Simulation summary

TiSi contact on InGaP2 (110)
functional: DFT (r2SCAN)
interfacial energy: 0.688 J m-2

P63/mmc Mg(10-10) on Fm-3m TaC(100)
functional: r2SCAN+rVV10
work of separation W_sep: 1.65 J m-2
shortest film–substrate distance: 2.18 angstrom
contact potential difference Φ(Mg) − Φ(TaC): -0.0230 eV

BeTe (111)B covered by ThNi2 (0001), fit 2
functional: r2SCAN+rVV10
shortest film–substrate distance: 2.14 angstrom
dipole potential step across the interface: -0.756 eV

P-3m1 Ag2F(01-11) on I41/amd WB(112)
functional: r2SCAN+rVV10
work of separation W_sep: 1.84 J m-2
shortest film–substrate distance: 2.09 angstrom
contact potential difference Φ(Ag2F) − Φ(WB): -0.126 eV

Cmcm DyCl3(001) on Pm-3m BaSnO3(100)
functional: r2SCAN+rVV10 with HSE06 band edges
remark: 4f levels left out
barrier height for holes going from DyCl3 to BaSnO3: -2.02 eV
barrier height for electrons going from BaSnO3 to DyCl3: 0.185 eV

BaAgP (0001) with a HfRu (111) overlayer
functional: r2SCAN+rVV10 with HSE06 band edges
remark: this method failed a lab check: a barrier's change between two metals on one substrate
Φ_Bn: 0.529 eV
Φ_Bp: 0.205 eV

LaSb5O12 (10-11) covered by hexagonal CdS (10-10)
functional: r2SCAN+rVV10
work of separation W_sep: 0.639 J m-2
shortest film–substrate distance: 1.64 angstrom
dipole potential step across the interface: -0.210 eV

junction between InAs0.9375Sb0.0625 and In0.8125Al0.1875As0.9375Sb0.0625 on GaSb(001)
functional: HSE06 with spin–orbit coupling
barrier height for electrons going from InAs0.9375Sb0.0625 to In0.8125Al0.1875As0.9375Sb0.0625: 0.232 eV
barrier height for holes going from InAs0.9375Sb0.0625 to In0.8125Al0.1875As0.9375Sb0.0625: 0.0748 eV
calculated band gap of InAs0.9375Sb0.0625: 0.208 eV
calculated band gap of In0.8125Al0.1875As0.9375Sb0.0625: 0.515 eV